At the PBE level, TiN/HfO$_2$ (2.1 nm)/SiO$_2$ (0.7 nm) gate stack with 3 vacancies in the oxygen plane, 4 vacancies in the contact plane and 2 C in the second plane shows a W$_{sep}$ of 9.07 J/m2.
At the r2SCAN hyperfine tensor level, SV (q = 0) in 3C-SiC with cap = C, side = back = Ge and ε = (−2%, +2%, +2%) shows a dipolar coupling constant b for ¹³C on site C1 of 19.2 MHz.
At the DFT code (LDA) level, TiC on 14 monolayers of aluminum nitride on GaN at a strain of −2% with indium in channel monolayer 2 (remark: planes in order from the GaN) shows a sheet carrier density n$_s$ of 21.4 10¹²/cm², an avg. barrier height of 2.44 eV, a minimum intralayer buckling δ$_{min}$ of the nitride planes of 0.58 angstrom, an electron gas depth of 3.47 angstrom and a subband level spacing ΔE$_{sub}$ of 1.06 eV.
At the HSE06 defect energies with charge correction level, aluminum-doped 4H-SiC with a doping concentration of 10^18.9 cm⁻³, grown at 1350 °C, an anion share of 1 and a hydrogen pressure of 10^−1 bar (remark: hydrogen from H2 or its compound with the anion, whichever gives it the lower chemical potential) shows an E$_A$ − E$_V$ of 0.213 eV.
According to RPBE, Ag(111) at 300 °C and 100 Pa (remark: counted from water less hydrogen) has an energy of O* of 2.23 eV.
According to PBEsol, Y$_2$Ir$_3$Si [P6$_3$/mmc] has a magnetic moment per atom of 0.00 μ_B/atom.
According to r2SCAN, the Ti$_6$N$_2$H (11-22) surface [P-31m] has a surface energy γ of 2.25 J/m2.
At the VASP (PBEsol with hybrid band edges) level, ZnTe with 10^16.8 copper dopant atoms per cubic centimetre, synthesized at 600 °C with the anion share set to 0.98 (remark: in holes, at the solubility limit) shows a log10 of the doping limit per cubic centimeter of 18.24.